First-principles data

crystal	space group	system	method	remark	result
α-cristobalite SiO2(101) with a surface NH2 density of 4.9 nm⁻²	-	band of the antisymmetric C-H stretch of CH3 bonded to N (the lower in wavenumber of 2 such; 3 modes per cell) at the reacting site after the step N-H* + Hf(NEtMe)4 → N-Hf(NEtMe)3* + HNEtMe, computational cell 1.6 nm² in area	r²SCAN+rVV10	such values missed their lab check in r2SCAN+rVV10; one of several forms of this termination; the product may have lower forms	ω_harm (intensity-weighted mean) 2965 cm-1; Morse-corrected vibrational frequency 2835 cm-1; harmonic frequency with H replaced by D 2194 cm-1
a-HfO2 (6.7 OH/nm²)	-	reaction O-H* + Hf(NMe2)4 → O-Hf(NMe2)3* + HNMe2 (Hf(NMe2)4 = tetrakis(dimethylamido)hafnium) at a full inhibitor layer of (dimethylamino)trimethylsilane (bound by SiMe3(NMe2) + H* → SiC3H9* + C2H7N; 2.5 per nm²), cell footprint 1.19 nm², gas pressure set to 10 Pa	transition-state theory on ωB97M-V//r²SCAN+rVV10	not checked against measurements; a surface atom is drawn up, over an unknown barrier; one patch of a glass that a learned potential made; the top may be a constrained point on the way into the layer; with estimated vibrations	lg(r_net / s⁻¹) per site, competing pathways excluded, T = 150 °C -13.2; lg(r_net / s⁻¹) per site, competing pathways excluded, T = 250 °C -11.8; lg(r_net / s⁻¹) per site, competing pathways excluded, T = 350 °C -10.7
InGaZnO4 in a low-density amorphous state at 5.53 g/cm³	-	O atom (bonded to 1 Ga and 2 Zn; 3.28 Å from the defect) at an O vacancy (charge +2; the missing O was bonded to 1 Ga and 2 Zn; nearest metals Zn at 2.2 Å, Ga at 2.3 Å, Zn at 2.5 Å, Zn at 3.1 Å and Ga at 3.7 Å)	r2SCAN	such values missed their lab check; a learned potential made the glass	¹⁷O C_Q 4.99 MHz; EFG tensor asymmetry 0.59
amorphous indium gallium zinc oxide with an atomic ratio of In:Ga:Zn = 1:2:1	-	O atom (bonded to 2 Ga and 1 Zn; 3.69 Å from the defect) at an O vacancy (charge 0; the missing O was bonded to 2 Ga and 1 Zn; nearest metals Ga at 1.5 Å, Ga at 1.6 Å, Zn at 2.1 Å, Zn at 3.4 Å and Ga at 3.5 Å)	HSE06 on r²SCAN geometries	such values missed their lab check; a learned potential made the glass	¹⁷O C_Q 6.29 MHz
fluorosilicate glass (SiOF) with 7% F (modelled as Si36F8O68)	-	one N2 molecule, at one cell's lowest site, centred 3.11 Å from the nearest atom of the undisturbed glass, closest contact N to F 3.07 Å	r²SCAN on r²SCAN+rVV10 geometries	not checked against measurements; the glass is a bond-switching model	solution energy (relative to the free gas, negative if bound) -0.08 eV
diamond cubic Si	Fd-3m	Pt on Si's site next to interstitial C, charge -1, spin 1/2, about Cs symmetry, nucleus: Si with 4 Si at 2.34 to 2.36 Å, 3.24 Å from the atom with the most spin, mean of 2 alike	HSE06	the isotropic part lacks core polarization	²⁹Si isotropic hf coupling (A_xx + A_yy + A_zz)/3 -38.8 MHz; ²⁹Si anisotropic HFCC A_aniso (A∥ = A_iso + 2A_aniso) -3.98 MHz
enol-Hacac/Mo(110) (clean surface)	-	molecular adsorption, coverage 0.89 nm⁻²	r²SCAN+rVV10	-	shortest bond from adsorbate C to surface Mo 2.22 Å; shortest bond from adsorbate O to surface Mo 2.04 Å; shortest bond from adsorbate H to surface Mo 2.04 Å; largest adsorption-induced change in C-O bond length 0.140 Å; largest-magnitude change in C-C bond length on adsorption (signed) 0.084 Å; largest adsorption-induced change in C-H bond length 0.055 Å
the Σ59 (3 3 10)[1-10] symmetric tilt grain boundary in bcc W	-	-	r2SCAN	not checked against measurements	work of separation from the relaxed surface energies of the pristine crystal 5.24 J m-2; ideal work of cleavage of the bulk crystal on the GB planes 8.04 J m-2
β-Si3N4(0001) (6.0 NH2/nm², 6.0 NH/nm²)	-	C atom (in C3H7Cl2Si; bonded to 2 H, C and Si) of the adsorbed product of the step N-H* + Si(nPr)Cl3 → N-Si(nPr)Cl2* + HCl, adsorbed at an areal density of 0.67/nm²	r²SCAN on r²SCAN+rVV10 geometries	the product may have lower forms	initial-state Bader charge of C (no core hole) -0.72 e; Bader charge on core-ionised C, counting the hole's positive charge -1.41 e; Bader electrons gained by the adsorbate upon core-hole creation (overestimates the charge transfer) 0.11
tantalum disilicide	P6_222	vacancy-mediated migration of Li, Si-site substitutional–vacancy pair, vacancy also on the Si site	PBEsol on r²SCAN geometries	the same calculation in r2SCAN missed its lab check; a lower, disordered structure isn't counted	diffusion activation energy at constant vacancy concentration 0.82 eV
amorphous indium gallium oxide (3:1 In:Ga) with one O replaced by Cl	-	avg. over sites	HISS	a learned potential made the glass; not checked against measurements	ΔE_rxn of O vacancy filling (½Cl2 reference, charge +2 → +1, E_F = E_C, negative when favored) -1.60 eV
aqueous cleavage of the Si-O bond of Si(OH)2-O in the ring Si(OH)2O(SiH2O)2 (a cluster model of strained SiO2) by acid hydrolysis with H3O⁺	-	plus 3 explicit H2O, etchant conc. 1 M, proceeding associatively	ωB97M-V/SMD//B3LYP-D4	this method missed its lab check; probably too high, as the hydronium must stay beside the bond	Gibbs free energy of the reactant complex relative to the separated reactants at 25 °C 34.0 kJ mol⁻¹; G(first intermediate, adduct) − G(separated reactants) at 25 °C 70.7 kJ mol⁻¹; ΔG(separated reactants → adduct Int2) at 25 °C 93.7 kJ mol⁻¹; ΔG_PC relative to isolated reactants (T = 25 °C) 37.3 kJ mol⁻¹
silver impurity at the CSL Σ9 (114)[1-10] symmetric tilt boundary in fcc copper	-	preferred segregation site, areal solute density 1/1.08 nm⁻²	r2SCAN	-	shortest Ag-Cu distance from the solute 2.60 Å; Q_Bader(Ag solute) -0.11 e; V_Voronoi of the Ag solute 13.6 Å^3
zirconia	P4_2/nmc	point defect Nb_Zr	HSE06	this method missed its lab check	most positive stable charge 1 e; minimum stable charge q_min -1 e
reaction cyclo[CH2CHCHCHCHCH]* → C6H6* + H* on Si-terminated hexagonal MoSi2(10-11)	-	-	harmonic transition-state theory on r²SCAN+rVV10//rev-vdW-DF2	the same calculation in rev-vdW-DF2 missed its lab check on barriers	log10 k_fwd (s⁻¹) at 200 °C 4.9; log10 k_fwd (s⁻¹) at 300 °C 6.6; log10 k_fwd (s⁻¹) at 400 °C 7.9; log10 of the reverse reaction rate per site in s⁻¹ at unit coverages and 300 °C 0.6
pristine TiN(100)	-	surface Ti atom (bonded to 5 N, and to F of the adsorbate; 0.1 Å below the adsorbate-free surface's top heavy atom; one of 2 alike) beside intact adsorbed BF3, adsorbed at an areal density of 0.86/nm²	RPBE ΔSCF on r²SCAN+rVV10 geometries	its lab check passed, but had no case like this	titanium 2p3/2 core-electron binding energy shift (ΔCEBE) from the same level in the substrate 0.11 eV
rutile GeO2	P42/mnm	Ni on Ge's site, in its lowest form at each charge	DD-r²SCAN	the supercell may bias an open shell's anisotropy; not checked against measurements	P_min (q = -2, E_F at VBM), lowest principal value of the elastic dipole tensor P_ij (P > 0 for expansion) 7.0 eV; middle principal elastic dipole moment at charge -2, Fermi level at VBM (sign convention: positive expands the crystal) 12.2 eV; largest principal elastic dipole component, q = -2, Fermi level referenced to and set at the VBM (positive sign for lattice dilation) 14.8 eV
sapphire (alumina)	-	point defect N_O, uncharged, spin magnetic moment 1 μ_B	PBEsol	-	on-site IFC of N (softest axis) 9.6 eV/Å²; N self-force constant in the principal direction of intermediate stiffness 18.1 eV/Å²; maximum principal value of the onsite force-constant tensor Φ_ii of the nitrogen atom 24.5 eV/Å²
H-covered Ge(110) surface, apart from the reacting sites	-	reaction SiCl4(g) → SiCl3* + Cl* (dissociative adsorption) at two bonded surface atoms (bare Ge and bare Ge), slab model with a 1.36 nm² lateral cell	transition-state theory on rev-vdW-DF2//r²SCAN+rVV10	r2SCAN+rVV10 missed its lab check on barriers	common logarithm of the barrier-crossing frequency per free site, in s⁻¹, from the gas at 1 Torr and 300 °C -2.2; common logarithm of the barrier-crossing frequency per free site, in s⁻¹, from the gas at 1 Torr and 400 °C -1.7; common logarithm of the barrier-crossing frequency per free site, in s⁻¹, from the gas at 1 Torr and 500 °C -1.2; log₁₀ of the first-order rate constant for reaction from the adsorbed state, in s⁻¹, at 300 °C 6.2; log₁₀ of the first-order rate constant for reaction from the adsorbed state, in s⁻¹, at 400 °C 7.0; log₁₀ of the first-order rate constant for reaction from the adsorbed state, in s⁻¹, at 500 °C 7.6
gaseous Mo(CO)(PH3)	-	name: carbonyl(phosphine)molybdenum	r²SCAN-D4//ωB97X-D3(BJ)	not checked against measurements; a ground state's spin is unsure; the neutral has a lower form	first vertical ionization energy 6.64 eV; ionization energy (adiabatic) 6.07 eV; EA (vertical) 0.76 eV; adiabatic electron affinity EA_ad (anion undergoes rearrangement) 2.31 eV
a 5-layer stack of WSe2 in AbA BcB AbA BaB AbA stacking	-	sites lettered from the bottom, anions in capitals	rev-vdW-DF2	not checked against measurements	site-averaged electrostatic potential difference φ_2 − φ_1 (layers indexed bottom to top) -40.7 mV; site-averaged electrostatic potential difference φ_3 − φ_2 (layers indexed bottom to top) 50.5 mV; site-averaged electrostatic potential difference φ_4 − φ_3 (layers indexed bottom to top) 0.5 mV; site-averaged electrostatic potential difference φ_5 − φ_4 (layers indexed bottom to top) -9.7 mV
4H-silicon carbide	-	point defect Fe_i, 4H polytype, +2 charge state, defect concentration 1×10²⁰ cm⁻³, free-carrier scattering neglected, directionally averaged	PBEsol (partly with r²SCAN force constants) + T-matrix and Boltzmann transport	the same calculation in r2SCAN missed its lab check on dopants that give free carriers; the defect's scattering is probably a little low	reduction in lattice thermal conductivity at 300 K 51 %; defect-induced thermal resistivity at 300 K 2.5 m K/kW
reaction Ru(MeCp)2* → Ru(MeCp)* + (MeCp)* on Ru(0001)	-	-	harmonic transition-state theory on RPBE//rev-vdW-DF2	the saddle is mainly another motion than the bond's breaking	log10 of the reverse reaction rate per site in s⁻¹ at unit coverages and 300 °C -14.1; log10 of the fraction of gas-phase collisions with the surface that lead to reaction at 300 °C -20.5
unsupported 6-cation-layer (001) slab cleaved from ferroelectric o-Hf0.5Zr0.5O2 (Pca21)	-	P ∥ c, alternating Hf/Zr planes, 1×2 cell, 1 OH⁻ (+ face) and 1 H⁺ (− face) adsorbed per 53 Å²	r²SCAN+rVV10	not checked against measurements; includes the effect of the field from its faces' net charge	excess normal force per unit width per face along the 5.04 Å cell edge (positive in tension) -1.14 N/m; excess stress per surface transverse to the 5.04 Å cell edge (positive values tensile) 2.45 N/m; absolute excess shear stress per surface along the 5.04 Å lattice vector 0.44 N/m